First-principles data

formula & symmetry & case & theory & vacuum work function [eV] \\
\hline
Fe3Sn & Pm-3m & (111) surface, film thickness 4.3 Å & PBEsol+SOC & 4.6 \\